Calculated properties

| crystal | space group | case | theory | result |
|---|---|---|---|---|
| rhombohedral Fe3Ir | R-3m, no. 166 | Co_Ir defect, 1 in 8 | GGA-PBEsol | lattice constant a 8.127 Å; lattice constant c 2.543 Å; mean distance from the doped site to its 8 nearest neighbours 2.455 Å; change in volume per atom -1.450 % |
| A15 Cr3Ge | - | Sb_Ge defect, 1 in 8 | r2SCAN meta-GGA | lattice constant a 4.573 Å; mean distance from the doped site to its 12 nearest neighbours 2.626 Å; change in volume per atom 1.777 % |
| tetragonal Fe2Ni9As | P4/mmm, no. 123 | - | GGA-PBEsol | lattice constant a 3.504 Å; lattice constant c 10.54 Å |
| tetragonal Ga2S2Te | I41md, no. 109 | vanadium dopant on a gallium site, 1 in 12 | GGA-PBEsol | lattice constant a 7.076 Å; lattice constant c 10.11 Å; mean distance from the doped site to its 4 nearest neighbours 2.358 Å; change in volume per atom 0.312 % |
| trigonal ordered In0.875Ga0.125Te0.375Se0.625 | P3m1, no. 156 | - | r2SCAN+D3(BJ) | lattice constant a 4.102 Å; lattice constant c 34.39 Å |
| SrLa2AlO | P2/m | Cl substituting for O, 1 in 6 | r2SCAN meta-GGA | lattice constant a 5.130 Å; lattice constant b 5.146 Å; lattice constant c 5.133 Å; mean distance from the doped site to its 6 nearest neighbours 2.750 Å; change in volume per atom 3.962 % |
| rhombohedral Ti2Zr2MoC5 | R3m, no. 160 | Sc_Zr defect (site 1 of 2), 1 in 8 | r2SCAN meta-GGA | lattice constant a 3.167 Å; lattice constant c 38.88 Å; mean distance from the doped site to its 6 nearest neighbours 2.299 Å; change in volume per atom -0.363 % |
| SrSi2-type BaSi2 | - | N_Si defect, 1 in 32 | r2SCAN meta-GGA | lattice constant a 6.702 Å; mean distance from the doped site to its 3 nearest neighbours 2.001 Å; change in volume per atom -1.569 % |